Simulation summary

With r2SCAN, we obtain for the (110) surface plane of Zr2N [P42/mnm] a surface energy per unit area of 2.2 J m⁻². Calculations on orthorhombic-II HfO2 with HSE06 yield a calculated VBM–CBM gap of 5.0 eV. Experimentally, HfO2 (phase not stated) has a band gap of 6.0 eV (gate dielectric). With HSE06, we obtain for Ga2In4O9 [C2/c] a calculated minimum direct band gap of 3.09 eV, a calculated energy gap including spin-orbit interaction of 2.99 eV, a ρ of 6.82 g/cm³ and a signed distance to the hull of all other phases (positive above) of 25 meV atom⁻¹. With r2SCAN+rVV10, we obtain for Bi2Mg15Te12 [R-3] a bulk elastic modulus of 25 GPa.